Computed values

[r2SCAN ΔSCF on r2SCAN+rVV10 geometries] pristine (001) facet of m-HfO2, surface O atom (bonded to 2 Hf, and to O of the adsorbate; 0.3 Å below the adsorbate-free surface's top heavy atom) beside adsorbed atomic O, surface concentration Γ = 0.95 nm⁻² (remark: its lab check passed, but had no case like this; the surface is metastable, as it has a lower form): O 1s CLS in the initial-state approximation, relative to the substrate peak = 1.53 eV